When the ligand exchange [Fe(H2O)6]²⁺ + C2O4²⁻ ⇄ [Fe(C2O4)(H2O)4]⁰ + 2 H2O in aqueous medium (ligand, in any protonation state: oxalate) is calculated with PBE0-D3(BJ)/SMD//B3LYP-D4 with no outer waters (remark: the same calculation in ωB97M-V/SMD missed its lab check; the method's mean absolute error on like measurements is 8.8 log units), the decadic logarithm of the complexation constant at 25 °C is 13.4.

We ran r²SCAN+rVV10 on the reaction Si-O + H2S → Si-SH + H-O of one molecule with one Si-O bond in Si27C18O45H54 model of organosilicate glass (SiCOH) with a methyl-to-silicon ratio of 2:3 (no molecule present yet, one scissile bond of 1.63 Å chosen for a low-energy TS, Si to be attacked linked to 4 O, leaving-group O linked to 2 Si at 126° to that bond) (remark: the glass is a bond-switching model) and found that its partial charge of the attacked silicon from Bader analysis is 3.26 e and its atoms-in-molecules (AIM) net charge of the leaving oxygen is -1.64 e.

We ran transition-state theory on r²SCAN+rVV10 on the reaction B-N + H2 → B-H + H-N of one molecule with one B-N bond in amorphous SiBCN with 8 at.% H (Si28B24N54C8H10 model) (one scissile bond (1.55 Å, chosen for a low TS), attacked B center bound to 3 N, leaving-group N to 2 B and 1 Si at 105° and 118° to the scissile bond) (remark: not checked against measurements; the glass is a bond-switching model; no tunnelling or back reaction) and found that its log₁₀ A (pre-exponential factor A in s⁻¹, with zero-point correction, 25 °C) is 9.9, its log₁₀ A (pre-exponential factor A in s⁻¹, with zero-point correction, 400 °C) is 10.1 and its log₁₀ A (pre-exponential factor A in s⁻¹, with zero-point correction, 900 °C) is 10.0.

When a N–O defect pair (N_{Si}–O_{i}) in diamond cubic silicon [Fd-3m, cubic] (charge 0, C1 symmetry, local vibrational mode: the 3rd highest of 4) is calculated with r2SCAN meta-GGA, the ω_harm is 678 cm-1, the harmonic wavenumber for a supercell of 64 lattice sites with single-k-point sampling is 669 cm-1 and the harmonic vibrational frequency with the defect's ¹⁴N replaced by ¹⁵N is 661 cm-1.

When substitutional F on the O site (F_{O}) in ferroelectric lithium tantalate is calculated with DD-RSH-CAM (remark: this method missed its lab check on levels), the zero-phonon transition energy for hole capture by the q = 0 defect is 5.94 eV, the E_rel (h⁺ capture at q = 0) is 1.04 eV, the ⟨ħω⟩ (h⁺ capture, initial q = 0) is 95 meV, the lower bound to the Huang-Rhys S factor for hole capture at a centre in charge state 0 is 11.0, the classical hole capture barrier (q = 0) is 5.74 eV and the emission maximum assuming radiative hole capture by a center of charge 0 is 4.89 eV.

When Ir adsorbed atomically on IrSi(011) with Si termination (axes b < a < c) is calculated with rev-vdW-DF2 (remark: this method missed its lab check), the formation energy relative to the Ir bulk phase is 1.20 eV.

When atomic O adsorbed on InP(100)-(2×2), ending in P dimers with one H each (θ = 0.72 nm⁻²) is calculated with rev-vdW-DF2//r²SCAN+rVV10 (remark: not checked against measurements; a bond of the surface opens), the adsorption energy, negative when adsorption is favourable is -5.55 eV and the adsorption energy referenced to half a gas-phase O2 molecule is -2.47 eV.

We ran r²SCAN+rVV10 on polar orthorhombic (Pca21) HfO2 with Co on 9.38% of the cation sites and compensating vacancies on 4.69% of the O sites (stress-free, one quasi-random Hf29Co3O61 cell, lowest unconstrained path found for polarization reversal in 32 formula units) and found that its transition-state cell volume normalized per cation site is 32.87 Å3 and its calculated energy band gap (at the transition state) is 1.12 eV.

When the reaction CF3C(O)CC(O)CF(O)O* → CF3C(O)CCO* + OCFO* on Cu(111) is calculated with harmonic transition-state theory on rev-vdW-DF2 (remark: this method missed its lab check on barriers), the log10 kf(200 °C) in s⁻¹ is 8.4, the log10 kf(300 °C) in s⁻¹ is 9.3, the log10 kf(400 °C) in s⁻¹ is 9.9 and the log10 of the reverse rate constant in s⁻¹ at 300 °C, per site at unit coverages is -4.3.

When Ti(cyclo[CCHCHCHCH])Cl3 adsorbed on Al-terminated Al3Ti(110) is calculated with optB88-vdW//rev-vdW-DF2 (remark: the same calculation in rev-vdW-DF2 missed its lab check), the formation energy w.r.t. Ti(s) + CH4(g) + HCl(g) + H2(g) is -0.42 eV.

When gas-phase elimination of atomic chlorine from GaCl(OH2)⁺ yielding Ga(OH2)⁺ is calculated with ωB97M-V//ωB97X-D3(BJ) (remark: not checked against measurements), the energy of dissociation at 0 K is 1.27 eV.

We ran HSE06//r²SCAN+rVV10 on an isolated Co adatom on single-layer WS2 (remark: the same calculation in r2SCAN+rVV10 missed its lab check on barriers) and found that its Ea for hopping along the fast-diffusion direction is 0.705 eV.

When decomposition of adsorbed CH3C(C)CCH to adsorbed CH3CC and adsorbed CHC on the Ru(0001) surface is calculated with r²SCAN+rVV10//rev-vdW-DF2 (remark: not checked against measurements), the surface reaction energy ΔE, each adsorbate in its own cell is -0.05 eV.

We ran ωB97M-V without VV10//ωB97X-D3(BJ) on gaseous CoI(CO)2 (name: dicarbonyliodocobalt) (remark: not checked against measurements) and found that its rotationally averaged electronic polarisability in the static limit is 14.4 Å3.

When a freestanding nanowire (growth direction [110], diameter 1.09 nm) of niobium [Im-3m, cubic] (24 atoms per unit cell) is calculated with r2SCAN meta-GGA (remark: not checked against measurements; magnetic here, unlike the bulk, perhaps spuriously), the excess energy with respect to bulk at 0 K is 1.028 eV per atom and the excess energy normalized by the nominal surface area at 0 K is 2.45 J m-2.

When the H interstitial (H_{i}) in Al7BN8 [Cm, monoclinic] (atomically ordered alloy) is calculated with HSE06 hybrid DFT, the nearest-neighbour H–N distance, charge state +1 is 1.01 Å and the nearest-neighbour H–Al distance, charge state -1 is 1.87 Å.